Computed values

crystal & symmetry & functional & remark & electron effective mass [electron masses] \\
\hline
Ga2AgLiTe4 & I-4, No. 82 & r²SCAN+D3(BJ) & - & 0.16 \\
PtZr2S3Se3 & P3m1, No. 156 & HSE06+D3(BJ) & - & 0.53 \\
TiHfZn2O6 & R3, No. 146 & r²SCAN+rVV10 & doubtful & 3.32 \\
PdO2 & R-3m & r²SCAN+D3(BJ) & - & 0.83 \\
PbMgCs2S4 & I-42m, No. 121 & MS-B86bl & - & 0.78 \\
Li2CsSb & R-3m, No. 166 & HSE12 & - & 0.26 \\
PbNa2Br4 & Cmmm, No. 65 & r2SCAN & - & 0.57 \\
BiAg2LiCl6 & R3, No. 146 & HLE16 & doubtful & 2.43 \\
LiRbS & P4/nmm, No. 129 & GLLB-SC & - & 0.38 \\
SnAl2ZnN4 & I-4, No. 82 & mBJ & - & 0.28 \\
PbGe3O8 & R-3, No. 148 & PBEsol & - & 0.13 \\
Cd4SrSe2S3 & Immm, No. 71 & r²SCAN+rVV10+SOC & - & 0.36 \\
HgMgSiGeAs4 & I-4, No. 82 & PBEsol & doubtful: the gap is so narrow that the bands may be inverted & 0.03 \\
GaZn2NaO4 & I-42m, No. 121 & PBEsol+U & - & 0.25 \\
TlCdCsCl6 & P312, No. 149 & r2SCAN & - & 1.22 \\
W2TiO8 & P-3m1, No. 164 & r²SCAN+rVV10 & - & 0.89 \\